DFT results

rev-vdW-DF2 with spin-orbit coupling predicts that antiparallel bilayer SnS<sub>2</sub> with AbC AcB stacking (P<sub>⊥</sub> = 1 GPa, sites bottom → top, anions uppercase) (remark: not checked against measurements) has an average electrostatic potential at the top-layer atoms relative to the bottom-layer atoms of 30.5 mV.

rev-vdW-DF2 with spin-orbit coupling predicts that an antiparallel bilayer of SnSe2 in AbC AcB stacking (sites lettered from the bottom, anions in capitals) (remark: not checked against measurements) has an average electrostatic potential at the top-layer atoms relative to the bottom-layer atoms of 37.5 mV.

rev-vdW-DF2 with spin-orbit coupling gives a parallel bilayer of BN in Ab Bc stacking (at +1% biaxial strain, sites lettered from the bottom, anions in capitals) (remark: not checked against measurements) an average electrostatic potential at the top-layer atoms relative to the bottom-layer atoms of 136.0 mV.

HSE06 on r2SCAN+rVV10 geometries gives a bilayer of α-In2Se3 (fourfold side down) on α-In2Se3 (fourfold side up) in AcBbA BcCaB stacking (sites lettered from the bottom, anions in capitals) (remark: not checked against measurements; a layer's own planes slip at some shifts, so it may keep its form only by symmetry) an average electrostatic potential at the top-layer atoms relative to the bottom-layer atoms of 0.8 mV.

rev-vdW-DF2 with spin-orbit coupling predicts that antiparallel bilayer HfSe<sub>2</sub> with AbC AcB stacking (with -4% biaxial strain applied, stacking notation starts at the bottom, capitals mark anions) (remark: not checked against measurements; rough, as the gap is nearly or fully closed) has an average electrostatic potential at the top-layer atoms relative to the bottom-layer atoms of -1.8 mV.

HSE06 on r2SCAN+rVV10 geometries predicts that a pair of identically oriented InSe monolayers stacked as AbbA BccB (with +1% biaxial strain applied, stacking notation starts at the bottom, capitals mark anions) (remark: not checked against measurements) has an average electrostatic potential at the top-layer atoms relative to the bottom-layer atoms of 4.9 mV.